Compound & Space group & Theory & Remark & Alloy formation enthalpy from the Cm parent compounds Hg$_{4}$SSe$_{3}$ and Hg$_{4}$STe$_{3}$ [meV/atom] \\
\hline
monoclinic Hg$_{4}$STe$_{2}$Se & Cm & r2SCAN0 & doubtful: it includes the strain energy of another functional's geometry & 6.366 \\